formula  symmetry  method  result
NbRuAg$_2$O$_6$  R-3  r²SCAN  magnetic moment per atom 0.0 Bohr magnetons per atom
Rb2Bi2ZrSe6  P-31m  HSE  computed direct band gap 2.10 eV
KBBr$_4$  Pmn2$_1$  GGA-PBE  formation energy from the elements -0.9 eV atom⁻¹
Cr$_2$MoVGe  R3m  r²SCAN  atomic volume 14 Å³/atom
In$_2$BeS$_4$  I-42m  r²SCAN  volumetric mass density 3.81 g/cc; cohesion energy 3.79 eV atom⁻¹
HfSe$_2$S  P2$_1$/m  r2SCAN+rVV10  atomic volume 22 Å³/atom
YLiSi  P6$_3$/mmc  r²SCAN  volumetric mass density 3.47 g/cc; E$_{hull}$ (compound itself excluded from the hull) 16 meV/atom; cohesion energy 4.11 eV atom⁻¹; DOS at the Fermi level 0.16 per eV per atom
YThTeBr5  Pm  HSE  computed bandgap 2.5 eV
HfBaSe$_3$  P6$_3$/mmc  HSE06+D3  volumetric mass density 6.81 g/cc
CoV$_2$B$_6$  P6/mmm  r²SCAN  atomic volume 8 Å³/atom
FrSb$_3$F$_{10}$  C2/m  r²SCAN  magnetic moment per atom 0.0 Bohr magnetons per atom
NaCsSb$_2$  C222$_1$  HSEsol  magnetic moment per atom 0.0 Bohr magnetons per atom